DFT results

Q: What does HSE06 hybrid DFT give for RbLi2I2Br in P-4m2?
A: The calculated least direct gap is 5.02 eV.

Task: estimate the r2SCAN meta-GGA result for CuAu2TaTe4 in No. 112.
Answer: lattice thermal conductivity in its best direction at 300 K by the Boltzmann equation in r2SCAN 1.96 W/(m K)

Task: estimate the r2SCAN+U result for TiWO5 in No. 2.
Answer: density 6.60 g/cm³ and energy above competing phases 30 meV/atom

Q: What does r2SCAN meta-GGA give for Cs2CuNbTe4 in No. 29 (temperature: 300)?
A: The lattice thermal conductivity in its best direction at 300 K by the Boltzmann equation in r2SCAN is 0.19 W/(m K), the mean lattice thermal conductivity with one isotope of each element at 300 K by the Boltzmann equation in r2SCAN is 0.17 W/(m K), the share of the heat-carrying phonons' scattering that is by four-phonon collisions at 300 K by the Boltzmann equation in r2SCAN is 15.0 %, the free path beyond which half of the heat is carried at 300 K by the Boltzmann equation in r2SCAN is 8.6 nm, the lattice thermal conductivity along a at 300 K by the Boltzmann equation in r2SCAN is 0.17 W/(m K) and the lattice thermal conductivity along b at 300 K by the Boltzmann equation in r2SCAN is 0.15 W/(m K).

Task: estimate the G0W0 from r2SCAN result for Hf2CSe in P63/mmc (start: r²SCAN).
Answer: lifetime of electrons at 2 eV by G0W0 12.2 fs, inelastic mean free path of electrons at 2 eV by G0W0 6.1 nm, lifetime of holes at 2 eV by G0W0 9.6 fs, inelastic mean free path of holes at 2 eV by G0W0 5.4 nm and inelastic mean free path of electrons at 5 eV by G0W0 1.0 nm

Task: estimate the r2SCAN+rVV10 result for Bi4Sn3Te4 in No. 166.
Answer: net moment 0.0 μB per atom

Q: What does r2SCAN meta-GGA give for the (11-20) HfTi2Nb6Mo surface in No. 166?
A: The surface energy is 2.1 J/m².

Q: What does r2SCAN meta-GGA give for MoReB in Fmmm?
A: The density is 13.77 g/cm³, the energy above competing phases is 53 meV/atom, the cohesive energy is 6.76 eV/atom and the states at Fermi level is 0.56 per eV per atom.

Q: What does r2SCAN meta-GGA give for Mn3Al6C2 in No. 5?
A: The volume is 13 Å³ per atom.

Q: What does r2SCAN+rVV10 give for LiGaGe2Si5As2 in No. 11?
A: The lattice thermal conductivity in its best direction at 300 K by the Boltzmann equation in r2SCAN is 5.17 W/(m K).

Q: What does r2SCAN meta-GGA give for Bi2Ti2O7 in No. 144?
A: The bulk modulus is 113 GPa.

Q: What does HSE06 hybrid DFT give for BiScGe2Te6 in R3?
A: The calculated least direct gap is 1.88 eV.